First-principles data

formula	system	functional	remark	most stable charge state over the full E_F range of the a-InGa3Zn2O8 bandgap [e]
H_i point defect near the interface of a-HfO2 on a-InGa3Zn2O8	4.9 Å inside a-InGa3Zn2O8 from interface 1, coordinated by 1 O (q = +1) or by 1 Ga and 1 Zn (q = -1)	r2SCAN meta-GGA	one site in one model; shallow levels aren't counted; its depth differs with its charge	1
Ge on Ga's site with added H near the interface of amorphous Al2O3 on amorphous InGa3Zn2O8	2.1 Å into the amorphous InGa3Zn2O8 from interface 1	HSE06 hybrid DFT	one site in one model; shallow levels aren't counted; includes a wider rearrangement of the stack	2